At the transition-state theory on PBEsol level, a single W adatom on the Ti(0001) surface (remark: the same calculation in r2SCAN+rVV10 missed its lab check on barriers; the program warned about an electronic state; functionals disagree on its spin; the prefactor is assumed, and may be tenfold off) shows a rate per path of exchange with a surface atom (25 °C) of 100 s⁻¹, a rate per path of exchange with a surface atom (100 °C) of 11000 s⁻¹, a rate per path of exchange with a surface atom (250 °C) of 2.4e+06 s⁻¹ and a rate per path of exchange with a surface atom (400 °C) of 4.7e+07 s⁻¹. At the transition-state theory on r2SCAN+rVV10 level, a single Y adatom on the Au(100) surface (remark: this method missed its lab check on barriers; the adatom is metastable, as it's lower once it enters or rearranges the surface; the prefactor is assumed, and may be tenfold off) shows a rate per path of exchange with a surface atom (25 °C) of 8.6e+10 s⁻¹. According to transition-state theory on RPBE with r2SCAN+rVV10's prefactor, a single Au adatom on Al(110) (remark: the same calculation in r2SCAN+rVV10 missed its lab check on barriers; the prefactor is assumed, and may be tenfold off) has a rate per path of exchange with a surface atom (25 °C) of 32000 s⁻¹, a rate per path of exchange with a surface atom (100 °C) of 1.2e+06 s⁻¹, a rate per path of exchange with a surface atom (250 °C) of 7.5e+07 s⁻¹ and a rate per path of exchange with a surface atom (400 °C) of 7.4e+08 s⁻¹.